Calculated properties

tetragonal Ag4In3 [I4/mmm, no. 139] by r²SCAN → DOS at EF 0.29 per eV per atom